Calculated properties

According to hybrid DFT (HSE06), a defect pair of a La substitutional on Hf and a Si substitutional on Hf (LaHf–SiHf) in ordered Hf<sub>0.5</sub>Zr<sub>0.5</sub>O<sub>2</sub> [Pc, monoclinic] (polar orthorhombic phase, Hf and Zr in alternate (001) planes, charge 0, spin 1/2, about C1 symmetry, nucleus: Hf with 7 O at 2.07 to 2.20 Å, 2.14 Å from the atom with the most spin) (remark: a lower, rearranged state exists; the isotropic part lacks core polarization) has a ¹⁷⁷Hf principal hyperfine coupling constant (smallest in magnitude) of -13.5 MHz, a hafnium-177 hyperfine interaction tensor eigenvalue with the middle absolute value of -14.0 MHz and a ¹⁷⁷Hf principal hyperfine coupling constant (largest in magnitude) of -15.3 MHz.
At the hybrid DFT (HSE06) level, a defect pair of a S substitutional on O and a Zr substitutional on Hf (SO–ZrHf) in monoclinic HfO<sub>2</sub> (charge +1, spin 1/2, on the O site with 3 Hf at a mean 2.08 Å, about C1 symmetry, nucleus: Hf with 6 O at 2.05 to 2.25 Å and 1 S at 2.43 Å, 2.43 Å from the atom with the most spin) (remark: this charge is never the stable one; the isotropic part lacks core polarization) shows a ¹⁷⁷Hf principal hyperfine coupling constant (smallest in magnitude) of 4.92 MHz, a hafnium-177 hyperfine interaction tensor eigenvalue with the middle absolute value of 5.64 MHz and a ¹⁷⁷Hf principal hyperfine coupling constant (largest in magnitude) of 14.7 MHz.